First-principles data

When the reaction MoO(OH)* → MoO* + OH* on Mo(110) is calculated with harmonic transition-state theory on RPBE//rev-vdW-DF2, the decadic logarithm of the forward rate coefficient in s⁻¹ at 200 °C is 7.3, the decadic logarithm of the forward rate coefficient in s⁻¹ at 300 °C is 8.3, the decadic logarithm of the forward rate coefficient in s⁻¹ at 400 °C is 9.0 and the log10 of the reverse rate constant in s⁻¹ at 300 °C, per site at unit coverages is 10.6.
We ran G0W0 from r2SCAN + r2SCAN+rVV10 relaxation energies on S substituting for Sb in cubic AlSb (aluminum antimonide) [F-43m] (remark: spin-orbit coupling matters here, and is left out; not converged with the cell's size; not checked against measurements) and found that its (+/0) CTL above the VBM is 1.62 eV. Measurements on AlSb (zinc-blende, F-43m) find a defect level below the conduction band of 146.5 meV (single crystal, for S, 10 K, donor, substitutional on Sb site; optical transition plus effective-mass 2P± binding energy, infrared absorption).
When an In atom (bonded to 5 O; 3.25 Å from the defect) at interstitial H (charge -1; as a hydroxyl; nearest metals Zn at 2.4 Å, Zn at 2.6 Å, Zn at 2.7 Å, Zn at 2.7 Å and Zn at 2.9 Å) in amorphous In-Zn oxide (In:Zn = 1:1) is calculated with r2SCAN (remark: such values missed their lab check, which had only other elements; a learned potential made the glass; it may ionize in a larger cell; metals trap two of the electrons, and in HSE06 such forms are almost never as stable as charge +1; includes a lasting rearrangement of the glass), the ¹¹⁵In nuclear quadrupole coupling constant (C_Q) is -195 MHz and the asymmetry parameter of the nuclear quadrupole interaction is 0.59.
We ran transition-state theory on optB88-vdW//r2SCAN+rVV10 on the reaction O-H* + MoCl5 → O-MoCl4* + HCl at a full inhibitor layer of bis(dimethylamino)dimethylsilane (bound by SiMe2(NMe2)2 + H* → SiC4H12N* + C2H7N; 1.4 per nm²) on Cu2O(100) with a bridging OH density of 5.6 nm⁻², as a model of the native oxide on Cu (10 Pa gas pressure, 1.43 nm² cell) (remark: not checked against measurements; an unconfirmed saddle; with estimated vibrations) and found that its log10 of the net turnover frequency in s⁻¹ at 250 °C, neglecting competing reactions is 4.1, its log10 of the net turnover frequency in s⁻¹ at 400 °C, neglecting competing reactions is 4.1 and its log10 of the net turnover frequency in s⁻¹ at 550 °C, neglecting competing reactions is 4.0.
We ran ωB97M-V/C-PCM//B3LYP-D4 with no outer waters and a literature proton hydration energy on the aqueous-phase deprotonation step [Hf(HO2)(OH)3(H2O)2] → [Hf(O2)(OH)3(H2O)2]⁻ + H⁺ (ligand, in any protonation state: peroxide) (remark: the same calculation in ωB97M-V/SMD missed its lab check) and found that its pK_a at 25 °C is 7.2.
When the aqueous cleavage of the Hf-O bond of Hf(OH)3-OAl(OH)2(H2O) (a cluster model of doped or mixed HfO2) by acid hydrolysis with H3O⁺ (hydrolysis reaction, 3 additional explicit waters, etchant concentration 1 mol/L) is calculated with B3LYP-D4/C-PCM (remark: this method missed its lab check; the metal has fewer neighbors than in many solids, so may react far more easily than its film; the metal may hold too few waters; ωB97M-V's barriers on metals are below measured ones; forms with a further bridge, which can be much lower, were left out), the Gibbs free energy increase at 25 °C between the two points that define the ωB97M-V barrier is 57.4 kJ/mol.
When a shorted metal-ferroelectric-metal structure of Pca2_1 Hf0.5Zr0.5O2(111) with Ti(0001) as top and bottom electrodes (t_FE = 6 cation layers, ordered cations, hcp-Ti strained to the FE lattice, abrupt monodomain model, P vs. cubic fluorite) is calculated with LDA on r2SCAN+rVV10 geometries (remark: the same calculation in r2SCAN+rVV10 missed its lab check; the electrode is strained by up to 7.9%; an electrode reconstructed; includes any change in the interface's bonding), the ΔΦ_B for electrons (P away from electrode − P toward electrode) is -0.10 eV.
We ran r2SCAN on an O atom (neighbours Ga at 1.91 Å (which has 3 O), Zn at 1.95 Å (3 O), Zn at 2.06 Å (4 O), Zn at 2.14 Å (4 O); 2.7 Å from the defect) at an O vacancy (charge +1; the missing O was bonded to 2 Ga and 3 Zn; nearest metals Ga at 1.6 Å, Zn at 2.3 Å, Zn at 2.4 Å, Ga at 2.4 Å and Zn at 2.4 Å) in amorphous InGaZnO4 of low density (5.53 g/cm³) (remark: not checked against measurements; a learned potential made the glass; this form is never the stable one in HSE06) and found that its oxygen-17 isotropic hyperfine coupling (HFC) is -88.0 MHz, its principal ¹⁷O HFCC (smallest in magnitude) is -75.0 MHz, its principal ¹⁷O hyperfine coupling constant of intermediate magnitude is -75.0 MHz and its principal value of A(¹⁷O) with the largest magnitude is -115 MHz.